compound, case, theory, scissile Nb–H bond distance [Å], Mayer bond order of the Nb–H bond broken in the reaction, Nb-Si bond distance (bond that forms during the reaction) [Å], MBO of the Nb–Si bond that forms in the reaction, Si-H bond distance (bond that forms during the reaction) [Å], MBO of the Si–H bond that forms in the reaction
the reactant complex of the gas-phase insertion NbH3Cp2 + SiCl2 → NbH2(SiHCl2)Cp2, singlet, ωB97X-D3(BJ), 1.81, 0.54, 3.42, 0.29, 1.69, 0.41